At the r2SCAN meta-GGA level, Hf2BN (P-6m2, #187) shows a volume of 12.4 Å³ per atom.